HSE12s run on A15 V3Sn in Pm-3n, #223, (111) in-plane biaxial strain of -1.5% finished: density of states within about 0.2 eV of the Fermi energy = 0.839 states/eV per atom, strain energy = 0.846 meV/atom, average in-plane stress (tensile positive) = -1.051 GPa
r²SCAN run on NiAg2Sn3 in P3m1, #156 finished: density of states within about 0.2 eV of the Fermi energy = 0.521 states/eV per atom